DFT results

Within PBEsol on r2SCAN geometries, interstitial Ru in amorphous Zn$_2$SiO$_4$ (charge state q = +2, arithmetic mean over cells) (remark: not checked against measurements; a learned potential made the glass; a lower path may be missing) is found to have an E$_m$ (10 Å, from lowest-energy site) of 3.08 eV.

Within r2SCAN+rVV10 on r2SCAN geometries, interstitial Ru in amorphous HfO$_2$ (charge state q = +2, arithmetic mean over cells) (remark: not checked against measurements; a learned potential made the glass; a lower path may be missing; a saddle is unconfirmed; an electronic state is unsure) is found to have an E$_m$ (10 Å, from lowest-energy site) of 3.48 eV.

Within r2SCAN+rVV10 on r2SCAN geometries, interstitial Ga in amorphous Si$_4$O$_5$N$_2$ (charge state q = 0, arithmetic mean over cells) (remark: not checked against measurements; a learned potential made the glass; charge or spin leaves the guest in some cells; a lower path may be missing) is found to have an E$_m$ (10 Å, from lowest-energy site) of 3.02 eV.

Within PBEsol on r2SCAN geometries, a single Al atom inserted into an amorphous SiCN:H network with 21 at.% H (charge state q = 0, arithmetic mean over cells) (remark: not checked against measurements; the glass is a bond-switching model; the guest binds to a flaw of the glass in some cells; charge or spin leaves the guest in some cells; a lower path may be missing) is found to have an E$_m$ (10 Å, from lowest-energy site) of 4.97 eV.

a single Ge atom inserted into an amorphous SiCN:H network with 39 at.% H (charge state q = 0, arithmetic mean over cells) was studied in r2SCAN+rVV10 on r2SCAN geometries (remark: not checked against measurements; the glass is a bond-switching model; a lower path may be missing), where its E$_m$ (10 Å, from lowest-energy site) equals 2.90 eV.

an added aluminum atom in amorphous SiOₓ at x = 1.5 (charge state q = +1, arithmetic mean over cells) was studied in r2SCAN+rVV10 on r2SCAN geometries (remark: not checked against measurements; the glass is a bond-switching model), where its E$_m$ (10 Å, from lowest-energy site) equals 2.03 eV.

interstitial Ru in amorphous In$_2$O$_3$ (charge state q = +4, arithmetic mean over cells) was studied in r2SCAN+rVV10 on r2SCAN geometries (remark: not checked against measurements; a learned potential made the glass; charge or spin leaves the guest in some cells; an electronic state is unsure; a saddle is unconfirmed; a lower path may be missing), where its E$_m$ (10 Å, from lowest-energy site) equals 5.07 eV.

Within DD-PBE0 on r2SCAN geometries, an extra Mo atom in amorphous HfSiO4 (charge +2, mean over cells) (remark: not checked against measurements; a learned potential made the glass) is found to have an E$_m$ (10 Å, from lowest-energy site) of 2.54 eV.